{"compound": "BP", "system": "nanosheet", "method": "LDA (VWN)", "calculated bandgap energy [eV]": 0.83}
{"compound": "Ni3Fe2Mn", "space_group": "P4/mmm", "method": "MEAM (force field)", "mean atomic volume [Å3/atom]": 11.6}
{"compound": "TaGe2", "space_group": "I4/mmm", "system": "at 9 GPa", "method": "PBEsol", "density of states N(E) averaged over approximately E_F ± 0.2 eV [states/eV per atom]": 0.480}
{"compound": "TiW2HfO8", "space_group": "P2/m", "system": "+2.4% biaxial strain in the (001) plane", "method": "PBEsol", "density of states N(E) averaged over approximately E_F ± 0.4 eV [states/eV per atom]": 0.572, "energy relative to the unstrained structure [meV per atom]": 9.850, "average in-plane stress (tensile positive) [GPa]": 5.774}
{"compound": "CuGdSb2", "space_group": "P4/nmm", "system": "-0.5% biaxial strain in the (100) plane", "method": "PBE", "mean atomic volume [Å3/atom]": 23.2}
{"compound": "Sn8NiSb", "space_group": "C222", "method": "PBEsol", "mean atomic volume [Å3/atom]": 25.4}
{"compound": "Ba2CaWS6", "space_group": "I4/m", "system": "-2% biaxial strain in the (001) plane", "method": "PBE", "energy relative to the unstrained structure [meV per atom]": 5.928, "average in-plane stress (tensile positive) [GPa]": -1.921}
{"compound": "Sn3Ir2Fe", "space_group": "Cmmm", "method": "PBE", "density of states N(E) averaged over approximately E_F ± 0.2 eV [states/eV per atom]": 0.869, "spin polarization near the Fermi level [%]": -35.35, "largest single-site spin moment (m_max) [μ_B]": 2.331}
{"compound": "Fe4O3F5", "space_group": "Cmcm", "method": "r2SCAN", "largest single-site spin moment (m_max) [μ_B]": 4.100}
{"compound": "ZnCd2CaO4", "space_group": "Pm", "method": "PBE", "mean atomic volume [Å3/atom]": 16.0}
{"compound": "TlAgS2", "space_group": "I-4m2", "measured": "TlAgS2 (phase not stated): band gap = 1.1 eV", "method": "PBEsol", "calculated bandgap energy [eV]": 0.00}
{"compound": "ThRh2", "space_group": "Fd-3m", "method": "SevenNet-0 (machine-learned potential)", "G_H [GPa]": 14.67, "aggregate Young's modulus Y (VRH) [GPa]": 42.69, "c11 [GPa]": 161.4, "c12 [GPa]": 157.2, "c44 [GPa]": 39.27, "VRH Poisson's ratio": 0.455}